gaseous Ir(OAc)⁺, cation of: (acetato)iridium by ωB97M-V//ωB97X-D3(BJ) -> spin degeneracy of the electronic ground state 2
gaseous OsH3, name: osmium trihydride by ωB97M-V//ωB97X-D3(BJ) -> spin degeneracy of the electronic ground state 2
gaseous Co(tBu-dad)⁺, cation of: (1,4-di-tert-butyl-1,4-diazabutadiene)cobalt by ωB97M-V//ωB97X-D3(BJ) -> spin degeneracy of the electronic ground state 3
gaseous Ru(dmae)2, dmae: 2-dimethylaminoethoxo by ωB97M-V//PBE0-D3(BJ) (remark: a ground state's spin is unsure) -> ground-spin-state multiplicity 3